DFT results

When BaTa6O16 (Amm2, no. 38) is calculated with r2SCANh, of the electrons alone, at long wavelengths, the optical birefringence is 0.248 and the optical refractive index is 2.178.

When HfTaNi6 (P-6m2, no. 187) is calculated with r²SCAN, the mean atomic volume is 12.3 Å3/atom.

We ran r²SCAN on Ag4Zn3(107) surface (I4/mmm, no. 139) and found that its vacuum work function is 4.54 eV.

We ran r²SCAN on ordered In0.75Al0.25N (Cm, no. 8) and found that its formation energy is -0.41 eV/atom.